Li2SrGeS4 in I-42m, +1.6% biaxial strain in the (001) plane by PET-MAD-S 1.6 (machine-learned potential) -> energy difference ΔE with respect to the unstrained lattice 2.666 meV atom⁻¹, ⟨σ∥⟩ (tension positive) 1.257 GPa
ordered Si0.5Ge0.5 in #44, +1.6% [100] uniaxial strain by Tersoff (force field) -> energy difference ΔE with respect to the unstrained lattice 2.437 meV atom⁻¹, axial stress under uniaxial loading (tensile positive) 2.302 GPa
FePtNi2 in #10, +2.25% (010) biaxial strain by EAM (force field) -> energy difference ΔE with respect to the unstrained lattice 3.943 meV atom⁻¹, ⟨σ∥⟩ (tension positive) 2.102 GPa
WMo2 in #164, +1.5% [0001] uniaxial strain by EAM (force field) -> energy difference ΔE with respect to the unstrained lattice 3.529 meV atom⁻¹, axial stress under uniaxial loading (tensile positive) 4.697 GPa
CrPS4, free-standing 2D crystal, +0.5% in-plane biaxial strain by PET-OMat-S (machine-learned potential) -> energy difference ΔE with respect to the unstrained lattice 0.338 meV atom⁻¹, average in-plane stress (tensile positive) 0.323 N/m
Ti2SiGe in Pmmm, -1.5% biaxial strain in the (001) plane by DFT (PBE) (remark: doubtful) -> energy difference ΔE with respect to the unstrained lattice 4.909 meV atom⁻¹
YTlOSe in Pmm2, +1.6% biaxial strain in the (010) plane, other dimensions held by DFT (PBE) -> energy difference ΔE with respect to the unstrained lattice 3.401 meV atom⁻¹, ⟨σ∥⟩ (tension positive) 1.163 GPa
BaSrRu2O6 in #44, (001) plane strained biaxially by +2%, remaining dimensions unchanged by SevenNet-l3i5 (machine-learned potential) -> energy difference ΔE with respect to the unstrained lattice 11.75 meV atom⁻¹, ⟨σ∥⟩ (tension positive) 6.974 GPa
Pb2BiTaO6 in #148, +2% [11-20] uniaxial strain by DFT (PBE) -> energy difference ΔE with respect to the unstrained lattice 1.877 meV atom⁻¹, axial stress under uniaxial loading (tensile positive) 2.106 GPa
EuMnCoAs2 in I-4m2, -2.4% uniaxial strain along [110] by SevenNet-0 (machine-learned potential) -> energy difference ΔE with respect to the unstrained lattice 2.187 meV atom⁻¹, axial stress under uniaxial loading (tensile positive) -1.627 GPa
SiO2 in #5, shear strain of +1.2% between the [100] and [010] directions by BKS (force field) -> energy difference ΔE with respect to the unstrained lattice 0.116 meV atom⁻¹, shear stress component 0.166 GPa
rutile MgF2, -0.5% (001) biaxial strain by DFT (PBEsol) -> energy difference ΔE with respect to the unstrained lattice 0.505 meV atom⁻¹, ⟨σ∥⟩ (tension positive) -0.958 GPa
CsPt2Se3 in #166, +2% (10-10) biaxial strain by PET-OMat-S (machine-learned potential) -> energy difference ΔE with respect to the unstrained lattice 3.428 meV atom⁻¹, ⟨σ∥⟩ (tension positive) 0.888 GPa
Sc3BiO6 in R3, +1.5% uniaxial strain along [0001], other dimensions held by MACE-MPA-0 (machine-learned potential) -> energy difference ΔE with respect to the unstrained lattice 1.855 meV atom⁻¹, axial stress under uniaxial loading (tensile positive) 2.994 GPa
ZrTiO4 in Cmmm, +2% uniaxial strain along [100] by vdW-DF -> energy difference ΔE with respect to the unstrained lattice 4.788 meV atom⁻¹, axial stress under uniaxial loading (tensile positive) 6.147 GPa
HfZrSe2Te2, sheet, +3% biaxial strain in its plane by DFT (PBEsol) -> energy difference ΔE with respect to the unstrained lattice 13.97 meV atom⁻¹, average in-plane stress (tensile positive) 1.775 N/m
Nb8C3N5 in #47, +1.5% (001) biaxial strain by PET-MAD-S 1.6 (machine-learned potential) -> energy difference ΔE with respect to the unstrained lattice 6.186 meV atom⁻¹, ⟨σ∥⟩ (tension positive) 5.728 GPa
Bi2O2Se in I4/mmm, +4.5% uniaxial strain along [001], other dimensions held by PBE+D3(BJ) -> energy difference ΔE with respect to the unstrained lattice 13.53 meV atom⁻¹, axial stress under uniaxial loading (tensile positive) 4.925 GPa
alpha-SnS in Pnma, +2.4% biaxial strain in the (100) plane, other dimensions held by DFT-LDA -> energy difference ΔE with respect to the unstrained lattice 8.654 meV atom⁻¹, ⟨σ∥⟩ (tension positive) 2.327 GPa
ordered WGe0.6Si1.4 in #42, +1.5% (001) biaxial strain by MACE-MPA-0 (machine-learned potential) -> energy difference ΔE with respect to the unstrained lattice 10.77 meV atom⁻¹, ⟨σ∥⟩ (tension positive) 7.951 GPa
3C-SiC, uniaxial ε_[001] = +2.4%, ε⊥ = 0 by Tersoff (force field) -> energy difference ΔE with respect to the unstrained lattice 7.678 meV atom⁻¹, axial stress under uniaxial loading (tensile positive) 10.31 GPa
hexagonal BaTiO3 in P63/mmc, +1% uniaxial strain along [1-100] by DFT (PBE) -> energy difference ΔE with respect to the unstrained lattice 0.886 meV atom⁻¹, axial stress under uniaxial loading (tensile positive) 2.067 GPa
InGa2AlO6 in #146, uniaxial ε_[11-20] = -3%, ε⊥ = 0 by DFT (PBEsol) -> energy difference ΔE with respect to the unstrained lattice 11.46 meV atom⁻¹, axial stress under uniaxial loading (tensile positive) -11.86 GPa
Ga2NP in #156, +3% (0001) biaxial strain by WC (remark: doubtful: it includes the strain energy of another functional's geometry) -> energy difference ΔE with respect to the unstrained lattice 27.45 meV atom⁻¹
Pb2SO5 in C2/m, +2% biaxial strain in the (001) plane, other dimensions held by DFT (r2SCAN) -> energy difference ΔE with respect to the unstrained lattice 3.381 meV atom⁻¹, ⟨σ∥⟩ (tension positive) 2.043 GPa
ZrSnS4, free-standing 2D crystal, -1% in-plane biaxial strain by DFT-LDA -> energy difference ΔE with respect to the unstrained lattice 2.538 meV atom⁻¹, average in-plane stress (tensile positive) -0.905 N/m
L11 NiCu, (0001) plane strained biaxially by -3.6%, remaining dimensions unchanged by EAM (force field) -> energy difference ΔE with respect to the unstrained lattice 40.94 meV atom⁻¹, ⟨σ∥⟩ (tension positive) -17.79 GPa
wurtzite HgTe, -0.75% (11-20) biaxial strain by Stillinger-Weber (force field) -> energy difference ΔE with respect to the unstrained lattice 0.736 meV atom⁻¹, ⟨σ∥⟩ (tension positive) -0.462 GPa
Zn2SSe in Cm, +5.4% shear strain between [001] and [010] by Stillinger-Weber (force field) -> energy difference ΔE with respect to the unstrained lattice 7.603 meV atom⁻¹, shear stress component 2.097 GPa
InGaSSe, free-standing 2D crystal, +1.5% in-plane biaxial strain by PET-OMat-S+D3(BJ) (machine-learned potential) -> energy difference ΔE with respect to the unstrained lattice 3.426 meV atom⁻¹, average in-plane stress (tensile positive) 1.117 N/m
ordered Sn0.5Ge0.125Si0.375 in #25, (010) plane strained biaxially by +2.4%, remaining dimensions unchanged by DFT (PBE) -> energy difference ΔE with respect to the unstrained lattice 11.96 meV atom⁻¹, ⟨σ∥⟩ (tension positive) 2.700 GPa
Hf3Ge2 in P4/mbm, +3.6% uniaxial strain along [110] by PET-MAD-S 1.6 (machine-learned potential) -> energy difference ΔE with respect to the unstrained lattice 9.621 meV atom⁻¹, axial stress under uniaxial loading (tensile positive) 4.685 GPa